Task: estimate the r²SCAN+rVV10 result for the band of the antisymmetric Si-O stretch of OH bonded to Si (mixed with the bend of OH bonded to Si; one mode per cell) at the reacting site before the step O-H* + (O)2Hf(C5H5)(NMe2)* → (O)3Hf(C5H5)* + HNMe2 (earlier: HfCp(NMe2)3 binds at O-H and loses NMe2 as HNMe2, then the grafted group loses NMe2 as HNMe2 to another O-H) on amorphous SiO₂ surface model (OH coverage = 4.1 nm⁻²) (A_cell = 1.5 nm²) (remark: not checked against measurements; one small patch, and a learned potential made the glass).
Answer: infrared intensity per cell for polarization perpendicular to the surface 21 km/mol